MoAlSi (space group I4mm), (001) surface by the study of adsorption in HSE06+D4 (starting from r2SCAN's structures) → H adsorption energy (HSE06+D4) -0.88 eV, N adsorption energy (HSE06+D4) -1.46 eV, HSE06+D4 adsorption energy difference (H minus N) 0.58 eV
NiHf$_{3}$S$_{6}$ (space group I4$_{1}$/amd) by DFT (r2SCAN) → ρ 6.49 g cm⁻³, energy relative to the most stable decomposition products 57 meV atom⁻¹, crystal binding energy relative to isolated atoms 5.71 eV per atom, electronic density of states at the Fermi level N(E$_{F}$) 0.18 per eV per atom
DyRuSi$_{2}$ (space group Immm) by DFT (r2SCAN) → formation energy per atom -0.77 eV per atom
Y$_{3}$AlO$_{6}$ (space group P2$_{1}$/c) by DFT (r2SCAN) → magnetization M 0.00 μB/atom